Fm-3m KCl(110) on I-42d CuGaS2(110)
functional: r2SCAN+rVV10 with HSE06 band edges
valence band offset (film relative to the substrate): -3.20 eV
conduction band offset (film relative to the substrate): 1.21 eV